Calculated properties

When the thermal ALD process for TiN with Ti(C<sub>6</sub>H<sub>6</sub>)<sub>2</sub> as the first precursor and (CH<sub>3</sub>)<sub>3</sub>CNH<sub>2</sub> as the second reactant on N- and Ti-co-terminated TiN(100) (doses: 10 Pa for 2 s then 100 Pa for 10 s, with 5 s purges) is calculated with a mean-field microkinetic model on rev-vdW-DF2 (worse than guessing on published processes) (remark: this model missed its lab check; the model lacks some of a nitride's states, so a lack of growth may be false; growth from the precursor alone may be false; the model has no sink for the precursor's carbon, so any that stays limits growth; no growth of TiN; that may be false, as this functional puts deposition too far uphill), the net N growth per cycle (300 °C) is 0.043 atoms/nm² and the net Ti growth per cycle (300 °C) is 0.043 atoms/nm².